## missing O atom with 2 H atoms added, near the boundary of amorphous HfO2 on amorphous In2O3, 0.6 Å into the a-In2O3 from interface 1
HISS results
remark: one site in one model; the passivant doesn't stay bonded at the defect; includes a wider rearrangement of the stack; not checked against measurements
total energy gain from adding 2 free H atoms, with the Fermi level at the bottom of the conduction band of amorphous In2O3: 7.89 eV

## missing O atom with 2 H atoms added, near the boundary of amorphous Al2O3 on amorphous InGaZn4O7, 2.2 Å into the a-InGaZn4O7 from interface 1
HISS results
remark: one site in one model; not checked against measurements
total binding energy with respect to 2 isolated H atoms (positive = stable), with the charge state held at +1: 4.11 eV
total binding energy with respect to 2 isolated H atoms (positive = stable), with the charge state held at 0: 5.26 eV
total energy gain from adding 2 free H atoms, with the Fermi level at the bottom of the conduction band of amorphous InGaZn4O7: 5.26 eV

## an O vacancy with added 2 H near the interface of amorphous Al2O3 on amorphous InGaZnO4, 0.6 Å into the amorphous Al2O3 from interface 1
HISS results
remark: one site in one model; a lower structure may be missing; not checked against measurements
total binding energy with respect to 2 isolated H atoms (positive = stable), with the charge state held at +2: 4.41 eV
total energy gain from adding 2 free H atoms, with the Fermi level at the bottom of the conduction band of amorphous InGaZnO4: 4.41 eV

## O vacancy with 2 H added, near the interface between amorphous SiO2 and the amorphous InGaZnO4 beneath it (model 2), 1.3 Å into the a-InGaZnO4 from interface 2
r²SCAN results
remark: one site in one model; a lower structure may be missing; the passivant doesn't stay bonded at the defect; an unsure charge correction; not checked against measurements
energy released on binding 2 free H atoms, for EF = E_VBM of amorphous InGaZnO4: 8.60 eV
binding energy of 2 H relative to free atoms (positive = bound), with the Fermi level at midgap of amorphous InGaZnO4: 7.09 eV

## missing O atom with 2 H atoms added, near the boundary of amorphous HfO2 on amorphous InGa3Zn2O8, 2.5 Å into the a-InGa3Zn2O8 from interface 1
r²SCAN results
remark: one site in one model; not checked against measurements
total binding energy with respect to 2 isolated H atoms (positive = stable), with the charge state held at +1: 4.89 eV
total binding energy with respect to 2 isolated H atoms (positive = stable), with the charge state held at 0: 4.22 eV

## missing O atom with 2 H atoms added, near the boundary of amorphous HfO2 on amorphous InGaZnO4, 0.0 Å into the a-HfO2 from interface 1
HISS results
remark: one site in one model; includes a wider rearrangement of the stack; a lower structure may be missing; the passivant doesn't stay bonded at the defect; its depth differs with its charge; not checked against measurements
energy released on binding 2 free H atoms, for EF = E_VBM of amorphous InGaZnO4: 12.08 eV
binding energy of 2 H relative to free atoms (positive = bound), with the Fermi level at midgap of amorphous InGaZnO4: 8.53 eV
total energy gain from adding 2 free H atoms, with the Fermi level at the bottom of the conduction band of amorphous InGaZnO4: 4.97 eV

## an O vacancy with added 2 H near the interface of amorphous Al2O3 on amorphous InGa3Zn2O8, 0.7 Å into the amorphous Al2O3 from interface 1
HISS results
remark: one site in one model; includes a wider rearrangement of the stack; not checked against measurements
total binding energy with respect to 2 isolated H atoms (positive = stable), with the charge state held at +1: 4.09 eV
total binding energy with respect to 2 isolated H atoms (positive = stable), with the charge state held at 0: 6.14 eV

## an O vacancy with added 2 H near the interface of amorphous Al2O3 on bixbyite In2O3(001), 4.7 Å into the bixbyite In2O3 from interface 1
HISS results
remark: one site in one model; not checked against measurements
total binding energy with respect to 2 isolated H atoms (positive = stable), with the charge state held at +2: 5.11 eV
binding energy (positive if bound) relative to 2 free H atoms (Fermi level at the CBM of bixbyite In2O3): 4.72 eV

## missing In atom with 2 H atoms added, near the boundary of amorphous Al2O3 on amorphous In3GaZn2O8, 2.3 Å into the a-In3GaZn2O8 from interface 1
r²SCAN results
remark: one site in one model; includes a wider rearrangement of the stack; not checked against measurements
total binding energy with respect to 2 isolated H atoms (positive = stable), with the charge state held at +2: 9.33 eV
total binding energy with respect to 2 isolated H atoms (positive = stable), with the charge state held at -1: 9.12 eV
energy released on binding 2 free H atoms, for EF = E_VBM of amorphous In3GaZn2O8: 9.40 eV
total energy gain from adding 2 free H atoms, with the Fermi level at the bottom of the conduction band of amorphous In3GaZn2O8: 8.72 eV

## missing O atom with 2 H atoms added, near the boundary of amorphous HfO2 on amorphous SiO2, 0.3 Å into the a-HfO2 from interface 1
r²SCAN results
remark: one site in one model; a lower structure may be missing; the passivant doesn't stay bonded at the defect; a nearby site is lower; a lower state of another sort isn't counted; an unsure charge correction; not checked against measurements
energy released on binding 2 free H atoms, for EF = E_VBM of amorphous HfO2: 7.73 eV

## missing O atom with 2 H atoms added, near the boundary of amorphous HfO2 on amorphous In3GaZn2O8, 6.4 Å into the a-In3GaZn2O8 from interface 1
HISS results
remark: one site in one model; a lower structure may be missing; the passivant doesn't stay bonded at the defect; not checked against measurements
energy released on binding 2 free H atoms, for EF = E_VBM of amorphous In3GaZn2O8: 10.60 eV
binding energy of 2 H relative to free atoms (positive = bound), with the Fermi level at midgap of amorphous In3GaZn2O8: 7.42 eV

## Si vacancy with added 2 H near the interface of SiO2 on 4H-SiC(11-20), site 2.3 Å into 4H-SiC from slab interface 1
HISS results
remark: one site in one model; the defect moves or rebonds away from this site; a broken-symmetry spin state; not checked against measurements
total binding energy with respect to 2 isolated H atoms (positive = stable), with the charge state held at 0: 7.48 eV
binding energy (positive if bound) relative to 2 free H atoms (Fermi level at the VBM of 4H-SiC): 4.05 eV
binding energy (positive if bound) relative to 2 free H atoms (Fermi level at mid-gap of 4H-SiC): 7.15 eV

## Si vacancy with added 2 H near the interface of SiO2 on Si(001) (model 3), 3.4 Å from interface 1 on the Si side
r²SCAN results
remark: one site in one model; includes a wider rearrangement of the stack; not checked against measurements
total binding energy with respect to 2 isolated H atoms (positive = stable), with the charge state held at -1: 5.90 eV
total binding energy with respect to 2 isolated H atoms (positive = stable), with the charge state held at -2: 5.90 eV
binding energy (positive if bound) relative to 2 free H atoms (Fermi level at the CBM of Si): 5.90 eV

## missing O atom with 2 H atoms added, near the boundary of amorphous HfO2 on amorphous InGaZn4O7, 0.9 Å into the a-InGaZn4O7 from interface 2
HSE results
remark: one site in one model; not checked against measurements
total binding energy with respect to 2 isolated H atoms (positive = stable), with the charge state held at 0: 4.16 eV

## regular As-As bond with added 2 H near the interface of Al2O3 on As-terminated In0.5Ga0.5As(001), 1.2 Å deep in In0.5Ga0.5As, interface 1, top As-terminated In0.5Ga0.5As(001)/Al2O3 interface
r²SCAN results
remark: one site in one model; includes a wider rearrangement of the stack; not checked against measurements
binding energy (positive if bound) relative to 2 free H atoms (Fermi level at the VBM of In0.5Ga0.5As): 4.72 eV
binding energy (positive if bound) relative to 2 free H atoms (Fermi level at mid-gap of In0.5Ga0.5As): 4.53 eV